Y diffusion along the coincident-site Rh(111)/SiO2(0001) heterointerface (O-terminated α-quartz SiO2), 13:4 lattice match, 13.9° rotation, strains of -1.5% and -1.5% in SiO2 | RPBE (remark: the same calculation in r2SCAN missed its lab check; an idealized interface) | substitutional Y energy relative to the most stable Y site there 0.73 eV | energy difference between the substitutional Y–vacancy pair on Rh sites and the most stable state of Y there 0.00 eV